Task: estimate the r2SCAN meta-GGA result for a Zn atom (bonded to 4 O at 1.93 to 2.07 Å) in underdense amorphous InGaZnO4 of density 4.75 g/cm³ (defect-free, quenched sample 3) (remark: such values missed their lab check; a learned potential made the glass).
Answer: electric quadrupole interaction constant C_Q(⁶⁷Zn) 18.2 MHz and quadrupole asymmetry parameter η 0.57